First-principles data

r²SCAN run on MnAs2 (Pnnm, no. 58) finished: heat of formation = -0.28 eV per atom
r2SCAN+U run on Zn2CrO4 (Fd-3m, no. 227) finished: maximum local magnetic moment = 1.56 μB, μ_0M_s = 0.00 T, energy of the lowest non-ferromagnetic order relative to the ferromagnetic state = -2 meV per magnetic atom